{"formula": "chalcopyrite LISe", "xc": "MACE-MPA-0 (machine-learned potential)", "volume [Å³ per atom]": 27}
{"formula": "Cr₂F₃Cl₃", "case": "cobalt atom occupying a chromium lattice site (Co_Cr) in a sheet, 12.5% Co substitution", "xc": "PBE+U", "net spin moment of the cell [μB]": 25, "largest spin moment on one atom [μB]": 3.040}
{"formula": "ordered Mo₂.₅W₀.₅Re", "sg": "P4̄m2", "xc": "rSCAN", "density of states within about 0.4 eV of the Fermi level [states/eV per atom]": 0.745}
{"formula": "L10 PdPt", "case": "(101)-oriented surface, 9.0 Å thick", "xc": "r²SCAN+D3(BJ)-ATM", "remark": "doubtful", "density of states within about 0.2 eV of the Fermi level [states/eV per atom]": 1.793}
{"formula": "CrB-type ZrNi", "case": "(001)-oriented surface, 10.2 Å thick", "xc": "PW91", "surface energy [J/m²]": 2.1}
{"formula": "Y₂Bi₂Se₃Te₃", "sg": "Cm", "case": "2D slab, number of layers: 1", "xc": "PBE+D3(BJ)", "calculated smallest direct gap [eV]": 1.605}
{"formula": "cassiterite (stannic oxide)", "case": "neutral tin monovacancy (V_Sn), 24-atom host supercell, Sn-rich regime", "xc": "DFT (PBEsol)", "formation energy [eV]": 12.4}
{"formula": "NbVP2", "sg": "Imm2", "case": "(010) surface, 6.6 Å film", "xc": "DFT (PBE)", "density of states within about 0.2 eV of the Fermi level [states/eV per atom]": 0.654}
{"formula": "InScZnO₄", "sg": "R3m", "case": "(112̄0)-oriented surface, 6.8 Å thick", "xc": "DFT (PBE)", "ionization energy [eV]": 5.3}
{"formula": "TiSnSe4", "sg": "P21/m", "case": "sheet, 1 layer", "xc": "r²SCAN+rVV10", "ionization energy [eV]": 5.8}
{"formula": "Zr₃Si₃N₈", "sg": "R3", "case": "oxygen atom occupying a nitrogen lattice site (O_N) (next to 3 Zr), sublattice concentration 1/16", "xc": "TPSS", "remark": "doubtful: the moment doesn't fit the electron count, so bands are partly filled on this k-mesh", "calculated widest gap near the Fermi level [eV]": 2.502, "calculated gap between filled and empty levels [eV]": 0.000}
{"formula": "ordered In₀.₅Al₀.₅Sb", "sg": "R3m", "xc": "DFT (PBEsol)", "calculated gap between filled and empty levels [eV]": 0.148}